First-principles data

SevenNet-l3i5 (machine-learned potential) predicts that Ga₄V₂Ti (I4/mmm) has a formation energy from the elements of -0.31 eV/atom.